{"compound": "clean (111) surface of platinum", "system": "reaction Mo(NMe2)4 → C8H23MoN4* + H* (by C-H scission; Mo(NMe2)4 = tetrakis(dimethylamido)molybdenum), 1.07 nm² cell, gas at 10 Pa", "method": "transition-state theory on rev-vdW-DF2//r2SCAN+rVV10", "remark": "this method missed its lab check on sticking probabilities; its electronic state is in doubt; with estimated vibrations", "log10 of the reaction probability per collision (250 °C)": 0.0}
{"compound": "gas-phase reaction BBr3 + CH3OH → BBr2OCH3 + HBr", "method": "transition-state theory with Eckart tunneling on ωB97M-V//ωB97X-D3(BJ)", "remark": "this method missed its lab check on rates", "log10 of the reaction probability per collision (100 °C, high-pressure limit)": -5.9, "log10 of the reaction probability per collision (200 °C, high-pressure limit)": -5.7, "log10 of the reaction probability per collision (300 °C, high-pressure limit)": -5.6, "log10 of the reaction probability per collision (400 °C, high-pressure limit)": -5.4}
{"compound": "the gas-phase reaction WCl5 + cyclo[CH2SiH2CH2SiH2] → W(CH2SiH2CH2SiH2Cl)Cl4", "system": "second reactant: a molecular model of a carbosilane ring of two Si; surface modeled: a low-k organosilicate", "method": "transition-state theory with Eckart tunneling on ωB97M-V//ωB97X-D3(BJ) (ωB97X-V for some structures)", "remark": "not checked against measurements; strong spin-orbit coupling is left out", "log10 of the reaction probability per collision (100 °C, high-pressure limit)": -15.4, "log10 of the reaction probability per collision (200 °C, high-pressure limit)": -13.3, "log10 of the reaction probability per collision (300 °C, high-pressure limit)": -11.9, "log10 of the reaction probability per collision (400 °C, high-pressure limit)": -10.9}
{"compound": "gas-phase reaction HfCpCl3 + cyclo[CH2SiH2CH2SiH2] → Hf(CH2SiH2CH2SiH2Cl)CpCl2", "system": "second reactant: a molecular model of a carbosilane ring of two Si; surface modeled: a low-k organosilicate", "method": "transition-state theory with Eckart tunneling on ωB97M-V//ωB97X-D3(BJ)", "remark": "not checked against measurements; another of the model's groups binds in the highest saddle, which may lie too low", "log10 of the reaction probability per collision (100 °C, high-pressure limit)": -24.1, "log10 of the reaction probability per collision (200 °C, high-pressure limit)": -20.4, "log10 of the reaction probability per collision (300 °C, high-pressure limit)": -18.1, "log10 of the reaction probability per collision (400 °C, high-pressure limit)": -16.4}
{"compound": "bare TiN(100)", "system": "reaction [C5H7O2]* + Zr(NMe2)4 → NMe2* + [C5H7O2]Zr(NMe2)3* (Zr(NMe2)4 = tetrakis(dimethylamido)zirconium) at a full inhibitor layer of acetylacetone (enol) (bound by Hacac → C5H7O2* + ½ H2; 3.4 per nm²), 1.78 nm² cell, gas at 10 Pa", "method": "transition-state theory on rev-vdW-DF2//r2SCAN+rVV10", "remark": "not checked against measurements; from a constrained structure, not a true saddle; with estimated vibrations", "log10 of the reaction probability per collision (250 °C)": -46.9}
{"compound": "gas-phase addition of SiH2Cl2 to WOF4 to form W(SiH2ClO)ClF4", "method": "transition-state theory with Eckart tunneling on ωB97M-V//ωB97X-D3(BJ)", "remark": "not checked against measurements; may be far slower at low pressure", "log10 of the reaction probability per collision (100 °C, high-pressure limit)": -16.6, "log10 of the reaction probability per collision (200 °C, high-pressure limit)": -14.3, "log10 of the reaction probability per collision (300 °C, high-pressure limit)": -12.7, "log10 of the reaction probability per collision (400 °C, high-pressure limit)": -11.6}
{"compound": "gas-phase abstraction reaction of H atoms with Zn(CH3)2 to give Zn(CH2)(CH3) and H2", "method": "transition-state theory with Eckart tunneling on ωB97M-V//ωB97X-D3(BJ)", "log10 of the reaction probability per collision (100 °C, high-pressure limit)": -6.4, "log10 of the reaction probability per collision (200 °C, high-pressure limit)": -5.5, "log10 of the reaction probability per collision (300 °C, high-pressure limit)": -4.9, "log10 of the reaction probability per collision (400 °C, high-pressure limit)": -4.4}
{"compound": "gas-phase ligand exchange Pt(acac)2 + Si2H6 → PtH(acac) + CH3C(O)CHC(CH3)OSiH2SiH3", "system": "acac: acetylacetonate", "method": "transition-state theory with Eckart tunneling on ωB97M-V//ωB97X-D3(BJ)", "remark": "not checked against measurements", "log10 of the reaction probability per collision (100 °C, high-pressure limit)": -17.8, "log10 of the reaction probability per collision (200 °C, high-pressure limit)": -15.0, "log10 of the reaction probability per collision (300 °C, high-pressure limit)": -13.2, "log10 of the reaction probability per collision (400 °C, high-pressure limit)": -11.9}
{"compound": "amorphous Al2O3 surface with an OH density of 7.2 nm⁻²", "system": "reaction Mo(CO)6 → Mo(CO)5* + CO at a full inhibitor layer of iodoethane (bound by EtI + H* → C2H5* + HI; 4.5 per nm²), 1.11 nm² cell, gas at 10 Pa", "method": "transition-state theory on r2SCAN+rVV10", "remark": "not checked against measurements; no saddle was found; one patch of a glass that a learned potential made; the products lie above the transition state; the slab has a lower form; with estimated vibrations", "log10 of the reaction probability per collision (250 °C)": -18.9}
{"compound": "amorphous MoO3 with 4.1 OH per nm² (a model of molybdenum's native oxide)", "system": "reaction O-H* + Mo(NtBu)2(NMe2)2 → O-Mo(NtBu)2(NMe2)* + HNMe2 (Mo(NtBu)2(NMe2)2 = bis(tert-butylimido)bis(dimethylamido)molybdenum), 1.46 nm² cell, gas at 10 Pa", "method": "transition-state theory on optB88-vdW//r2SCAN+rVV10", "remark": "r2SCAN+rVV10 missed its lab check on sticking probabilities; an upper limit; no saddle was found; one patch of a glass that a learned potential made", "log10 of the reaction probability per collision (250 °C)": 0.0}
{"compound": "amorphous SiO2 with 4.1 OH per nm²", "system": "reaction [C4H9O3P]H* + MoCl5 → [C4H9O3P]MoCl4* + HCl at a full inhibitor layer of butylphosphonic acid (bound by BuPO3H2 + OH* → PC4H10O3* + H2O; 3.4 per nm²), less one molecule per cell,, 1.45 nm² cell, gas at 10 Pa", "method": "transition-state theory on optB88-vdW//r2SCAN+rVV10", "remark": "not checked against measurements; no saddle was found; one patch of a glass that a learned potential made; the products lie above the transition state; the slab has a lower form; with estimated vibrations", "log10 of the reaction probability per collision (400 °C)": 0.0}
{"compound": "clean (110) surface of molybdenum", "system": "reaction SiH2(NEt2)2 → SiH(NEt2)2* + H* (SiH2(NEt2)2 = bis(diethylamino)silane), 1.12 nm² cell, gas at 10 Pa", "method": "transition-state theory on rev-vdW-DF2//r2SCAN+rVV10", "remark": "this method missed its lab check on sticking probabilities; an upper limit; no saddle was found", "log10 of the reaction probability per collision (250 °C)": 0.0}
{"compound": "amorphous TiO2 surface with an OH density of 4.1 nm⁻²", "system": "reaction O-H* + HfCp(NMe2)3 → O-Hf(C5H5)(NMe2)2* + HNMe2 (HfCp(NMe2)3 = (cyclopentadienyl)tris(dimethylamido)hafnium), 1.46 nm² cell, gas at 10 Pa", "method": "transition-state theory on r2SCAN+rVV10", "remark": "this method missed its lab check on sticking probabilities; an upper limit; no saddle was found; one patch of a glass that a learned potential made", "log10 of the reaction probability per collision (250 °C)": 0.0}
{"compound": "the gas-phase protolysis Ru(C2H5)Cp(CO)2 + H2O2 → Ru(OOH)Cp(CO)2 + C2H6", "method": "transition-state theory with Eckart tunneling on ωB97M-V//ωB97X-D3(BJ)", "remark": "this method missed its lab check on rates", "log10 of the reaction probability per collision (100 °C, high-pressure limit)": -32.2, "log10 of the reaction probability per collision (200 °C, high-pressure limit)": -26.6, "log10 of the reaction probability per collision (300 °C, high-pressure limit)": -22.8, "log10 of the reaction probability per collision (400 °C, high-pressure limit)": -20.2}
{"compound": "clean (110) surface of tungsten", "system": "reaction [I]* + HfCl4 → Cl* + [I]HfCl3 at a full inhibitor layer of iodoethane (bound by EtI → C2H4* + I* + ½ H2; 2.7 per nm²), 1.48 nm² cell, gas at 10 Pa", "method": "transition-state theory on r2SCAN+rVV10", "remark": "not checked against measurements; no saddle was found; the products lie above the transition state; with estimated vibrations", "log10 of the reaction probability per collision (250 °C)": -8.1}
{"compound": "silylation channel of the gas-phase TiF4 + SiH2Cl2 reaction leading to Ti(SiHCl2)F3 + HF", "method": "transition-state theory with Eckart tunneling on ωB97M-V//ωB97X-D3(BJ)", "remark": "not checked against measurements", "log10 of the reaction probability per collision (100 °C, high-pressure limit)": -35.0, "log10 of the reaction probability per collision (200 °C, high-pressure limit)": -28.5, "log10 of the reaction probability per collision (300 °C, high-pressure limit)": -24.3, "log10 of the reaction probability per collision (400 °C, high-pressure limit)": -21.3}